Calculated properties

| compound | symmetry | case | functional | lattice parameter along the a axis [Å] | c-axis lattice parameter [Å] | mean dopant-site bond length (CN = 4) [Å] | ΔV/V (per-atom volumes) [%] |
|---|---|---|---|---|---|---|---|
| ordered ZnS0.5Se0.5 | P3m1 | gallium at the zinc position (next to 3 S and 1 Se), site fraction 1/18 | GGA-PBEsol | 3.902 | 6.378 | 2.489 | 1.267 |